DFT results

| Formula | Space group | System | Functional | Remark | First-peak true stress of the perfect crystal in biaxial tension [GPa] | Nominal equibiaxial strain at the stress maximum [%] |
|---|---|---|---|---|---|---|
| TiAl | P4/mmm | L1_0 structure, equibiaxial tension in the (001) plane, stress-free along the normal | PBEsol | not checked against measurements; in r2SCAN an instability sets in before the peak | 9.01 | 9 |